DFT results

* W3MoSe4Te4 (space group P3m1), neutral W-on-Te antisite (site 2 of 4), 36-atom cell, from the pure elements: rev-vdW-DF2 energy of formation 4.13 eV
* Si3C (space group No. 166), neutral Si vacancy (next to 3 C), 32-atom supercell, Si-rich conditions: MACE-MPA-0 (machine-learned potential) energy of formation 3.28 eV